Calculated properties

BaV6O11 in P63/mmc, no. 194
functional: rVV10
atomic volume: 11.0 Å³/atom